DFT results

## SiCl2 adsorbate on TaSi2(10-12), Si-terminated
RPBE//rev-vdW-DF2 results
remark: the same calculation in rev-vdW-DF2 missed its lab check on binding energies
Gibbs free energy change on adsorption (harmonic) at 200 °C and 10 Pa: -0.07 eV
Gibbs free energy change on adsorption (harmonic) at 300 °C and 10 Pa: 0.18 eV
Gibbs free energy change on adsorption (harmonic) at 400 °C and 10 Pa: 0.43 eV

## amorphous InGaZnO4 (cooled at 3 K/ps), Ga atom (bonded to 5 O; 2.60 Å from the defect) at interstitial H (charge -1; as a hydroxyl; nearest metals Ga at 2.6 Å, Ga at 2.6 Å, Zn at 3.1 Å, Zn at 3.1 Å and Zn at 3.2 Å)
LAK on r²SCAN geometries results
remark: such values missed their lab check; a learned potential made the glass; metals trap two of the electrons, and in HSE06 such forms are almost never as stable as charge +1; includes a lasting rearrangement of the glass
⁷¹Ga C_Q: 28.7 MHz

## bare W(110), reaction [S]* + SiH3(NiPr2) → NiPr2* + [S]SiH3 (SiH3(NiPr2) = (diisopropylamino)silane) at a full inhibitor layer of butanethiol (bound by BuSH → C4H9* + S* + ½ H2; 2.7 per nm²), 1.48 nm² cell, gas at 10 Pa
transition-state theory on optB88-vdW//r²SCAN+rVV10 results
remark: not checked against measurements; from a constrained structure, not a true saddle; the final products' energy is unknown; with estimated vibrations
log10(net TOF / s⁻¹) at 150 °C, without competing reactions: -37.8
log10(net TOF / s⁻¹) at 250 °C, without competing reactions: -28.7
log10(net TOF / s⁻¹) at 350 °C, without competing reactions: -24.2

## amorphous In-Ga-Zn oxide (In:Ga:Zn = 1:3:2), Ga atom (bonded to 4 O; 2.51 Å from the defect) at interstitial H (charge -1; as a hydroxyl; nearest metals Ga at 2.4 Å, Ga at 2.5 Å, Ga at 2.5 Å, Ga at 2.7 Å and In at 3.3 Å)
LAK on r²SCAN geometries results
remark: such values missed their lab check; a learned potential made the glass; it may ionize in a larger cell; metals trap two of the electrons, and in HSE06 such forms are almost never as stable as charge +1
⁷¹Ga C_Q: -32.7 MHz

## CH2NH(ads) → CH2(ads) + NH(ads) on ε-TaN(10-11) (N termination)
harmonic transition-state theory on rev-vdW-DF2 results
remark: this method missed its lab check on barriers
200 °C forward rate constant, log10(k/s⁻¹): -0.5
300 °C forward rate constant, log10(k/s⁻¹): 1.9
400 °C forward rate constant, log10(k/s⁻¹): 3.7
log10 kb (s⁻¹ per site, unit coverages) at 300 °C: -5.8
log10 of the probability of reaction per surface impingement from the gas at 300 °C: 0.0

## the reactant complex of the gas-phase ligand exchange PtCl2(CO)2 + Al(CH3)3 → Pt(CH3)Cl(CO)2 + Al(CH3)2Cl, singlet
r²SCAN-D4//ωB97X-D3(BJ) results
remark: not checked against measurements
ΔH_298 with respect to the isolated reactants: -42.3 kJ mol⁻¹

## the gas-phase dissociative ionization e⁻ + SnH(vinyl) → SnH + C2H3⁺ + 2 e⁻
r²SCAN-D4//ωB97X-D3(BJ) results
remark: not checked against measurements
thermodynamic energy threshold E_thr at 0 K: 11.28 eV

## a-In-Ga-O (cation ratio In:Ga = 3:1), Ga atom (bonded to 5 O; 4.00 Å from the defect) at interstitial H (charge +1; as a hydroxyl; nearest metals Ga at 2.4 Å, In at 2.5 Å, Ga at 2.5 Å, In at 2.6 Å and In at 3.3 Å)
HSE06 on r²SCAN geometries results
remark: such values missed their lab check; a learned potential made the glass
⁷¹Ga C_Q: -15.0 MHz

## gas-phase dissociation phenol → OPh + H
r²SCAN-D4//ωB97X-D3(BJ) results
remark: not checked against measurements
dissociation energy at 0 K: 3.50 eV

## clean (110) surface of molybdenum, F atom (bonded to Mo, and to Mo of the surface; F-Mo 2.14 Å, F-surface Mo 2.03 Å; one of 2 alike) of intact adsorbed MoF6, adsorbed at a surface density of 0.89 × 10¹⁴ per cm²
r²SCAN ΔSCF on r²SCAN+rVV10 geometries results
remark: its lab check passed, but had no case like this; at best metastable, as a reacted form is lower
F 1s core-electron binding energy (CEBE) from EF on a scale anchored to one measured line: 684.29 eV

## amorphous HfO2 surface bearing 6.7 OH groups per nm², MoCl5 adsorbed on a full inhibitor layer of 3-hexyne (bound by hexyne + H* → C6H11*; 2.5 per nm²), A = 1.19 nm² per cell
transition-state theory on rev-vdW-DF2//r²SCAN+rVV10 results
remark: not checked against measurements; one patch of a glass that a learned potential made; the adsorbed precursor is ionized, so this holds only at about one per cell; with estimated vibrations
Arrhenius activation energy for molecular desorption (400 °C): 0.55 eV
log10(k_des/s⁻¹) for molecular desorption at 250 °C: 11.3
log10(k_des/s⁻¹) for molecular desorption at 400 °C: 12.5
log10(k_des/s⁻¹) for molecular desorption at 550 °C: 13.2

## Si(001)-(2×1) surface terminated with hydrogen except at the reaction site, band of the Ge-Si stretch of SiH3 bonded to Ge (mixed with the motion of the slab's own bonds; one mode per cell) at the reacting site after the step Si2H6(g) → SiH3* + SiH3* (at the two atoms of one dimer (bare Si and bare Ge)), in-plane cell area of 2.4 nm²
r²SCAN+rVV10 results
remark: not checked against measurements; this method's intensities are noisy on Si and Ge, and weak ones by twofold or more; the product may have lower forms
surface-normal component of the infrared intensity per cell: 0.0 km/mol

## HfZrO4 in Pc, Si on Hf's site next to interstitial O, polar orthorhombic phase, Hf and Zr in alternate (001) planes, charge -2, on the O site with 2 Hf at 2.04 to 2.13 Å and 1 Zr at 2.17 Å and the O site with 2 Zr at 2.03 to 2.16 Å and 1 Hf at 2.13 Å
DFT-r2SCAN results
remark: such values missed their lab check
initial-state O 1s core-level binding energy shift relative to the pristine crystal for an atom 0.4 Å from the defect center: -0.55 eV
initial-state O 1s core-level binding energy shift relative to the pristine crystal for an atom 2.2 Å from the defect center: 0.18 eV
initial-state O 1s core-level binding energy shift relative to the pristine crystal for an atom 2.4 Å from the defect center: -0.99 eV
initial-state ΔEB(O 1s), defective minus perfect crystal, for a single atom 2.5 Å from the defect centre (lower signed value of 2 site types there): -0.84 eV
initial-state O 1s core-level binding energy shift relative to the pristine crystal for an atom 2.5 Å from the defect center (higher value of 2 inequivalent site types at that distance): 0.04 eV
initial-state O 1s core-level binding energy shift relative to the pristine crystal for an atom 2.6 Å from the defect center: -0.75 eV

## anatase TiO2 co-doped with 2 Ga substituting for Ti and 2 interstitial Li per 8 formula units, lowest in energy of the arrangements tried, relaxed to σij = 0, P-1 space group
DD-PBE0 on r²SCAN+rVV10 geometries results
remark: not checked against measurements
calculated band-gap energy: 3.63 eV

## one Pb atom on suspended single-layer 1H-WS2 with a vacancy cluster of one W plus three nearest-neighbour S atoms, cut from the top face, initial adsorption site, atom arriving from below
r²SCAN+rVV10 results
q_Bader(Pb): 0.72 e
Hirshfeld spin population of Pb, N↑ − N↓: 0.00 Bohr magnetons
net magnetic moment (spin): 0 Bohr magnetons
shortest Pb–S distance d_min: 2.84 angstrom
shortest Pb–W distance d_min: 3.20 angstrom

## amorphous Al2O3 bearing 7.2 OH groups per square nanometer, O atom (in CHO2; bonded to C, and to Al of the surface) of reacted HCOOH (split into CHO2 (on Al) and H (on O)), adsorbed at a surface density of 0.90 × 10¹⁴ per cm²
PBEsol ΔSCF on r²SCAN+rVV10 geometries results
remark: not checked against measurements; one small patch, and a learned potential made the glass; the surface is metastable, as it has a lower form; other products may be lower
O 1s core-level shift with respect to C-bound O in gaseous HCOOH: -1.18 eV

## 5-atom Cu cluster on Ru(0001), with a full layer of H in fcc hollows, putative global minimum, unreacted with the surface
DFT-PBEsol results
remark: the same calculation in r2SCAN+rVV10 missed its lab check
Eb = [n E_adatom/slab − E_cluster/slab − (n − 1) E_slab]/n: 0.47 eV
energy per atom relative to the bulk metal: 0.79 eV
E_bind per atom, free-atom reference (positive = stable): 3.29 eV

## Pt5Ga3 in Cmmm, r2SCAN structure, axes c < a < b
PBEsol + Boltzmann transport with a constant mean free path results
remark: the same calculation in r2SCAN missed its lab check; the lattice has imaginary phonons at 295 K in one or more functionals; so anisotropic that a polycrystal's value can lie far from the mean
295 K Hall concentration (unsigned, from the mean Hall coefficient): 2.15 ×10²² cm⁻³
Hall mobility μH at 295 K per nanometer of mean free path: 1.99 cm²/(V s)

## gas-phase reaction CH3CH2OH + Si(OCH3)(OSiH3)3 → Si(OH)(OSiH3)3 + CH3CH2OCH3, second reactant: a molecular model of a methoxy group; surface modeled: silica
ωB97M-V//ωB97X-D3(BJ) results
remark: not checked against measurements
enthalpy of reaction at 298 K: -16.3 kJ mol⁻¹
Gibbs free energy of the products relative to the reactants at 100 °C and 1 bar: -15.8 kJ mol⁻¹
Gibbs free energy of the products relative to the reactants at 200 °C and 1 bar: -16.2 kJ mol⁻¹
Gibbs free energy of the products relative to the reactants at 300 °C and 1 bar: -16.8 kJ mol⁻¹
Gibbs free energy of the products relative to the reactants at 400 °C and 1 bar: -17.4 kJ mol⁻¹

## the gas-phase ion-pair formation e⁻ + Nb(NtBu)(NEt2)2 → Nb(NtBu)(NEt2)⁻ + NEt2⁺ (rearranged) + e⁻
B2GP-PLYP-D3(BJ)//ωB97X-D3(BJ) results
remark: not checked against measurements; a ground state's spin is unsure
thermodynamic energy threshold E_thr at 0 K: 8.55 eV

## the gas-phase dissociation MoO(OH)⁻ → Mo(OH)⁻ + O
ωB97M-V//ωB97X-D3(BJ) results
remark: not checked against measurements
dissociation energy D_0: 6.83 eV

## bare copper(111), reaction Hf(NMe2)4 → C8H23HfN4* + H* (by C-H scission; Hf(NMe2)4 = tetrakis(dimethylamido)hafnium) at a full inhibitor layer of trichloro(propyl)silane (bound by Si(nPr)Cl3 → SiC3H7Cl2* + Cl*; 2.0 per nm²), A = 1.48 nm² per cell
r²SCAN+rVV10 results
remark: not checked against measurements; an unconfirmed saddle; the inhibitors move aside, over an unknown barrier
apparent activation energy relative to the separated reactants: -0.28 eV
transition-state energy relative to the adsorbed state: 0.46 eV

## wurtzite AlN in P63mc, Mg on Al's site next to a vacancy of N, in its lowest form at each charge
DFT-r2SCAN results
remark: not checked against measurements
lowest of the three principal elastic dipole components, charge +1, Fermi level pinned to the VBM (positive = lattice dilation): 6.0 eV
intermediate principal value of the elastic dipole tensor (positive = expansive) for charge state +1, Fermi level at the VBM: 7.0 eV
largest eigenvalue of the defect force-dipole tensor at charge +1, with the Fermi level at the valence band edge (positive when the defect expands the lattice): 12.8 eV

## aqueous reaction Si(NH2)2(OH)-NHSiH3 + HF + HCl (Si–N cleavage, silicon nitride cluster model), extra explicit H2O: 3, etchant: 1 mol/L, preassociated, mechanism: associative
ωB97M-V/SMD//B3LYP-D4 results
remark: this method missed its lab check; the vibrations don't confirm a saddle
ΔG_TS2 relative to the free reactants (Si-O bond forming, T = 25 °C): -87.1 kJ mol⁻¹

## 4H-SiC (P63mc) with Al on 6.25% of the Si sites (3.0×10²¹ cm⁻³), periodic array of neutral dopants, site beside 4 C (hexagonal), at the undoped r2SCAN lattice, site symmetry 3m, no spin-orbit coupling
TASK on r²SCAN geometries results
remark: not checked against measurements
calculated undoped band-gap energy Eg0: 2.955 eV

## CoAl thermal ALD on Al/Co-terminated CoAl(110) using sequential pulses of Co(acac)2, AlI3 and H2, doses: 10 Pa for 2 s then 100 Pa for 10 s then 100 Pa for 10 s, with 5 s purges, acac: acetylacetonate
a mean-field microkinetic model on rev-vdW-DF2 (worse than guessing on published processes) results
remark: this model missed its lab check; the model has no sink for the precursor's carbon, so any that stays limits growth; no growth of CoAl, with solid Al2O3 favoured; that may be false, as this functional puts deposition too far uphill; not yet steady
net Al atom uptake per ALD cycle at 200 °C: 0.00 atoms/nm²
net Co atom uptake per ALD cycle at 200 °C: 0.00 atoms/nm²
net Al atom uptake per ALD cycle at 300 °C: 0.021 atoms/nm²
net Co atom uptake per ALD cycle at 300 °C: 0.021 atoms/nm²

## methylated amorphous SiO2 as a model for SiOCH, with 2.8 Si–CH3 nm⁻² and 1.4 OH nm⁻², reaction OH* + tBuCOOH → O2CtBu* + H2O (tBuCOOH = pivalic acid), surface cell area 1.45 nm², p = 10 Pa
transition-state theory on r²SCAN+rVV10 results
remark: this method missed its lab check on sticking probabilities; one patch of a glass that a learned potential made; the slab may have a lower form
log10(net TOF / s⁻¹) at 150 °C, without competing reactions: -3.6
log10(net TOF / s⁻¹) at 250 °C, without competing reactions: -3.2
log10(net TOF / s⁻¹) at 350 °C, without competing reactions: -2.9
log10(net TOF / s⁻¹) at 450 °C, without competing reactions: -2.6

## chromium–tin neutral-atom pair in isolation, lowest electronic state found, unrestricted calculation
scalar-relativistic CCSD(T) results
remark: unlike r2SCAN's
number of spin-up minus spin-down electrons with the atoms 1.4 Å apart: 2

## near-interface trivalent carbon defect (C in place of a top-layer Si, bound to three C) in model 4 of the polar-face SiO2/4H-SiC stack, 0.9 Å into the 4H-SiC from interface 1, the Si face, (0001), of 4H-SiC against SiO2, total charge +1, reaction: C-H + H in a bond of the channel → bare C + H2
HISS + transition-state theory with a kT/h prefactor results
remark: one path at one site in one model; the bonds that change differ from those named; the reactants have a lower arrangement; the same calculation in HSE06 missed its lab check
log10(kf/s⁻¹) with zero-point energy correction at 125 °C: -9.0
log10(kf/s⁻¹) with zero-point energy correction at 400 °C: 0.2

## an isolated pair of neutral B and As atoms, lowest electronic state found, relative to the separate atoms
scalar-relativistic CCSD(T) results
remark: not checked against measurements
V(r = 0.8 Å): 74.05 eV
V(r = 0.9 Å): 47.07 eV
V(r = 1 Å): 29.60 eV
V(r = 1.1 Å): 17.80 eV
V(r = 1.2 Å): 9.812 eV
V(r = 1.3 Å): 4.546 eV

## the reaction Ti(CH3)* → Ti* + CH3* on Al-terminated γ-TiAl(110)
optB88-vdW//rev-vdW-DF2 results
remark: the same calculation in rev-vdW-DF2 missed its lab check
ETS − EIS, with the adsorbed reactant as initial state: 0.95 eV

## polar orthorhombic ZrO2 (No. 29) with 3.12% of the anions replaced by N and 1.56% of the O sites vacant to balance charge, unstressed, Zr32O61N2 simulation cell, uniform polarization switching through a tetragonal intermediate structure
DFT-r2SCAN results
remark: not checked against measurements
barrier height for polarization switching: 32.3 meV per formula unit
end-point energy difference of the switching path (final minus initial) at fixed dopant arrangement: 11.4 meV per formula unit
Ps along c (ΔP/2): 47.3 μC/cm²